Calculated properties

Within r²SCAN+SOC, rhombohedral Sc-Pt-Zn-Ga compound ScPt2Zn2Ga2 in No. 166 (remark: doubtful: it includes the strain energy of another functional's geometry) is found to have an enthalpy of formation of -0.71 eV/atom.

cubic Ir-Pd-Cu-Ga compound IrPdCuGa in No. 216 was studied in r²SCAN, where its a equals 5.995 Å.

Within GGA-PBEsol, tetragonal Y-Sc-In compound Y2ScIn2(100) surface in No. 127 (11.7 Å thick layer) is found to have a theoretical bandgap energy of 0.00 eV.

orthorhombic Ti-Ta-W compound Ti3TaW4 in No. 35 was studied in r²SCAN+D3(BJ), where its DOS within ~0.2 eV of EF equals 1.130 states/eV per atom.

The (001) facet of monoclinic GaAlCl4 (gallium aluminum chloride) in No. 14 (14.1 Å thick layer) was studied in GGA-PBEsol, where its average nearest-neighbor distance equals 2.281 Å, its height difference between the highest and lowest nuclei in the film equals 13.10 Å and its shortest interatomic distance d_min equals 2.146 Å.

Within HSE06, a neutral N vacancy (site 1 of 4) in Y6ScGaN8 in P2/m (32-atom cell, from the pure elements) (remark: doubtful: it includes the strain energy of another functional's geometry) is found to have an energy of formation of 2.89 eV.

A neutral vacant tin site in a sheet of Cu2SnCl6 (copper tin chloride) (supercell of 36 atoms) was studied in HSE06 (remark: doubtful), where its theoretical width of the largest electronic gap close to EF equals 1.023 eV.

monoclinic Ag2SiTe3 in No. 14 was studied in GGA-PBEsol, where its theoretical bandgap energy equals 0.43 eV.

A nanosheet of monoclinic CoC4N2H8O4 in No. 12 (2-layer) was studied in HSE06+D3, where its maximum spin magnetic moment on a single atom equals 2.725 μ_B.

Within HSE06, tetragonal Ir-Rh compound Ir3Rh5 in No. 123 (remark: doubtful: it includes the strain energy of another functional's geometry) is found to have an enthalpy of formation of -0.01 eV/atom.

The neutral cesium self-interstitial in orthorhombic CsGaH4 (cesium gallium hydride) in No. 62 (supercell of 48 atoms) was studied in r²SCAN+D4 (remark: doubtful: the moment doesn't fit the electron count, so bands are partly filled on this k-mesh), where its total magnetic moment per cell equals 0.751 μ_B and its maximum spin magnetic moment on a single atom equals 0.029 μ_B.

Within r²SCAN, triclinic Ga4Ag4TeSSe6 in No. 1 is found to have a crystallographic density Dx of 5.445 g/cm³, an average nearest-neighbor distance of 2.408 Å, an a of 7.186 Å, a lattice parameter b of 7.247 Å, a lattice constant c of 8.334 Å and a S–neighbour distance averaged over the 4 closest atoms of 2.396 Å.